Simulation summary

r2SCAN predicts that ZnAl2S4 [I-4] has a self-trapping energy for holes of 0.30 eV and a position of the hole polaron level relative to the valence band edge of 1.12 eV.
r2SCAN predicts that ErCoGe2 [Cmcm] has an average volume per atom of 17.1 Å³ per atom.
r2SCAN gives V_Tb^× in Tb2Ir2Si [C2/c] (remark: 4f moments left out) a ΔM_tot per vacancy of 0.00 μB.
r2SCAN gives Na2Pd3Tl [R-3m] an average volume per atom of 19.6 Å³ per atom.
r2SCAN gives FeRh3 [I4/mmm] (remark: the magnetic order is undecided) a magnetization M of 0.00 μB/atom.
r2SCAN predicts that the (111) face of Sr8Ta15PO48 [P1] has a specific surface energy of 1.14 J/m².
r2SCAN gives CaAlB4 [Cmmm] an elongation of the equilibrium morphology of 1.01, a flatness of the Wulff polyhedron of 1.39, a surface area fraction of the dominant form on the equilibrium crystal shape of 39 %, a Wulff-averaged surface energy of 1.842 J/m², a 5 nm particle formation energy of -0.195 eV/atom and a sphericity Ψ of the equilibrium particle shape of 0.92.
r2SCAN+U predicts that ZnMn2F6 [P4_2/mnm] has a G of 32 GPa and a modulus of elasticity in tension of 86 GPa.
r2SCAN gives a dilute Ca solute in HfVB4 [P6/mmm] a Ca solution energy E_sol of -0.91 eV, a solution energy of Ca referenced to its chemical potential at saturation of 0.80 eV and a ΔV_rel(Ca) of 2.7 Å3.
r2SCAN predicts that the (010) face of LaMg2Pd [Cmcm] has a specific surface energy of 0.96 J/m².
r2SCAN gives FeNb3S6 [P6_322] a ΔHf of -1.20 eV/atom.
RPBE gives the (001) face of MnTa4C2S4 [P2/m] (slab: large) an energy of adsorption of CO (GGA-RPBE) of -1.21 eV.
HSE06 with spin-orbit coupling where it matters, over all directions gives Tl2HgSnSe4 [I-42m] (carriers: electrons) an average electron effective mass of 0.52 mₑ.
r2SCAN+rVV10 gives ordered K0.5Li0.5F [P4/nmm] a magnetization M of 0.00 μB/atom.
r2SCAN+rVV10 gives Y2CSe [P6_3/mmc] a magnetization M of 0.00 μB/atom.
r2SCAN predicts that Zr5Hg3 [I4/mcm] has a G of 46 GPa and a modulus of elasticity in tension of 122 GPa.
r2SCAN predicts that ScCo4Zn8 [I4/mmm] has a magnetization M of 0.44 μB/atom.
r2SCAN+rVV10 gives Ba2Hg [I4/mmm] a ΔHf of -0.44 eV/atom.
the study of a defect (r2SCAN, against HSE06's band edges) predicts that C_i in monoclinic Cu2GeS3 [Cc] has a mid-gap defect formation energy in the most favourable chemical-potential limit of 4.04 eV and an interstitial E_f at EF = Eg/2 (elemental chemical potential) of 4.04 eV.
r2SCAN+rVV10 gives the (30-31) face of NdDy3 [P6_3/mmc] a work function Φ of 3.20 eV.
r2SCAN, against HSE06's band edges gives Sn on P's site in CuAu-ordered InGaP2 [P-4m2] a depth of the donor charge transition level from the CBM of 1.44 eV, an acceptor charge transition level referenced to the VBM of 0.87 eV and a distance of the deepest charge transition level from the closer band edge of 0.87 eV.
r2SCAN gives Sr7Pa4ZrF44 [P1] (remark: the magnetic order is undecided) a magnetization M of 0.04 μB/atom.
r2SCAN predicts that Th5Co2 [C2/c] has a bulk modulus B of 64 GPa.
r2SCAN gives URu2Pt [P4/mmm] an average volume per atom of 16.1 Å³ per atom.
r2SCAN predicts that Mo2RuP [C2/m] has a magnetization M of 0.00 μB/atom.
r2SCAN+rVV10 predicts that the (110) face of Au2SnSe3 [Cc] (remark: perhaps lowered by a distortion) has a specific surface energy of 0.38 J/m².
r2SCAN predicts that the (110) face of NbIrZn [F-43m] has a specific surface energy of 1.16 J/m².
r2SCAN+rVV10 gives the (530) surface of Cd5SeS4 [Cmc21] a specific surface energy of 0.52 J/m².
r2SCAN gives CoNi6Al [Fm-3m] an average volume per atom of 10.8 Å³ per atom.
r2SCAN+rVV10 gives CoCd4Zn3Sn8Sb16 [I-4] an average volume per atom of 32.5 Å³ per atom.
the study of a defect (r2SCAN, against HSE06's band edges) predicts that Tc_Ta in calciotantite (CaTa4O11) has a mid-gap defect formation energy in the most favourable chemical-potential limit of 0.62 eV.
r2SCAN predicts that CuZnAuSiSe2S2 [P2_1] has a magnetization M of 0.00 μB/atom.